r²SCAN gives LaPtRh (space group Imma) a nearest-neighbour Pt–Pt distance of 2.72 Å, a Rh–Pt nearest-neighbor distance of 2.73 Å and a La–Rh nearest-neighbor distance of 3.20 Å.